Calculated properties

Task: estimate the DFT (PBEsol) result for the (0 1 0) surface plane of orthorhombic IrNi5Zn6 (No. 65) (12.2 Å thick film).
Answer: calculated band gap 0.00 eV